DFT (r2SCAN) run on CoAl2Cr3S8 (R3m) finished: net moment = 0.00 μB/atom